DFT results

| Crystal | Symmetry | experiment | Theory | Calculated E_gap [eV] |
|---|---|---|---|---|
| tetragonal AgInS4Zn2 | I-42m | Ag0.5In0.5ZnS2 (alloy): optical gap 1.95 eV (solid solution of ZnS and AgInS2) | HSE | 2.2 |